Compound & Space group & Theory & Result \\
\hline
Gd₂RuO₆ & C2/c, No. 15 & r2SCAN meta-GGA & average atomic basin volume of gadolinium from Bader analysis 14.2 Å3; average atomic basin volume of ruthenium from Bader analysis 10.4 Å3; average atomic basin volume of oxygen from Bader analysis 13.2 Å3 \\
MoO₃ & Pc, No. 7 & r2SCAN meta-GGA & density of states effective mass for electrons 3.0 m_e; conduction band effective density of states N_c at 300 K 1.3e+20 per cm³; energy offset of the second conduction band from the first 0.00 eV; effective mass of a hole (m*_h) 2.8 m_e; density of states effective mass of holes 3.5 m_e; valence-band effective DOS at 300 K 1.7e+20 per cm³ \\
Y₃SiO & Pnma, No. 62 & r2SCAN meta-GGA & occupation n_4d per Y atom 1.9; mean energy of the filled yttrium 4d states measured from the Fermi level -2.29 eV; occupation n_3p per Si atom 3.2; mean energy of the filled silicon 3p states measured from the Fermi level -2.36 eV; occupation n_2p per O atom 4.9; mean energy of the filled oxygen 2p states measured from the Fermi level -5.60 eV \\
Ni₄(PO₄)₃ & I4̄2d, No. 122 & r2SCAN+U & NN P–O separation 1.53 Å; NN Ni–O separation 1.99 Å \\
ErCr₂Si₂ & I4/mmm, No. 139 & r2SCAN meta-GGA & occupation n_5d per Er atom 2.2; mean energy of the filled erbium 5d states measured from the Fermi level -2.55 eV; occupation n_3d per Cr atom 5.0; mean energy of the filled chromium 3d states measured from the Fermi level -2.01 eV; occupation n_3p per Si atom 3.1; mean energy of the filled silicon 3p states measured from the Fermi level -3.13 eV \\
YNi4Al & Cmmm & r2SCAN meta-GGA & average QTAIM charge of Y 1.71 e; average QTAIM charge of Ni -0.86 e; average QTAIM charge of Al 1.72 e \\
TaFeCoZn & F-43m & r2SCAN + spin-orbit coupling & magnetic anisotropy energy density 1.67 MJ/m³; magnetocrystalline anisotropy energy 0.27 meV per magnetic atom \\
C8H8Br2CoN4 & I4122 & r2SCAN+rVV10 & magnetic moment per atom 0.00 μB per atom \\
Rb₄Au₃Cd & Pmm2, No. 25 & r2SCAN meta-GGA & total DOS at the Fermi energy calculated with SOC 0.31 per eV per atom \\
Ni₇Sn & Fm3̄m, No. 225 & r2SCAN meta-GGA & interband contribution to ε_2 at 3 eV 9.7; interband contribution to ε_2 at 5 eV 7.3 \\
CsRb₂MoF₆ & P2₁/c, No. 14 & r2SCAN+U & formation energy per atom -2.97 eV atom⁻¹ \\
Ba2PdNpS6 & C2/m & HSE06 hybrid DFT & computed minimum direct band gap 1.24 eV \\
YCoGa & Pnma, No. 62 & r2SCAN meta-GGA & NN Co–Ga separation 2.47 Å; NN Y–Co separation 2.87 Å \\
CsHgScBr₆ & P312, No. 149 & r2SCAN+rVV10 & size of the Sc NMR quadrupolar coupling C_Q 2.01 MHz; highest nuclear quadrupole resonance frequency of scandium 0.431 MHz; Br-site V_zz -15.5 ×10²¹ V/m²; Br-site field-gradient asymmetry parameter 0.57; size of the Br NMR quadrupolar coupling C_Q 116 MHz; highest nuclear quadrupole resonance frequency of bromine 60.9 MHz \\
CuGaGeTe4 & I-4 & r2SCAN + spin-orbit coupling & depth of the split-off band below the valence-band maximum 0.66 eV; valence-band spin splitting 0.00 meV; coefficient α of the SOC-induced valence-band spin splitting 0.29 eV Å; conduction-band spin splitting Δ_c 0.00 meV; conduction band spin splitting parameter α_c 0.12 eV Å \\
Fe₂RhPt₆ & C2/m, No. 12 & r2SCAN meta-GGA & partial DOS of Fe 3d states at E_F per eV and Fe atom 0.47; partial DOS of Rh 4d states at E_F per eV and Rh atom 1.33; partial DOS of Pt 5d states at E_F per eV and Pt atom 0.61 \\
Pd₂CrTe₆ & C2/m, No. 12 & r2SCAN+rVV10 & NN Pd–Te separation 2.67 Å; NN Cr–Te separation 2.71 Å \\
FePt₂ & I4/mmm, No. 139 & r2SCAN meta-GGA & on-site magnetic moment m_Fe 3.34 Bohr magnetons; on-site magnetic moment m_Pt 0.33 Bohr magnetons \\
La₆IrPd₅ & Immm, No. 71 & r2SCAN meta-GGA & average QTAIM charge of La 1.39 e; average QTAIM charge of Ir -1.85 e; average QTAIM charge of Pd -1.30 e \\
Tl₃Bi₂I₉ & P2₁/c, No. 14 & r2SCAN+rVV10 & E_above_hull 2 meV per atom; E_coh per atom 2.41 eV atom⁻¹; density ρ 6.27 g/cm³; energy of formation including the spin-orbit interaction -0.528 eV atom⁻¹ \\
Sr2ZnIn & P4/mmm & r2SCAN meta-GGA & absorption cross section per unit volume of a small sphere in water from 400 to 700 nm 33 μm²/μm³; absorption cross section per unit volume of a small sphere in water from 700 to 1350 nm 6.6 μm²/μm³ \\
TaV5Ir2 & P-4m2 & r2SCAN meta-GGA & average volume per atom 14.1 Å³/atom \\
inverse perovskite Pr₃InN & - & r2SCAN+rVV10 & absorption cross section per unit volume of a small sphere in water from 400 to 700 nm 17 μm²/μm³; absorption cross section per unit volume of a small sphere in water from 700 to 1350 nm 3.4 μm²/μm³ \\
Sr8In3 & P-1 & r2SCAN meta-GGA & average QTAIM charge of Sr 1.12 e; average QTAIM charge of In -2.98 e \\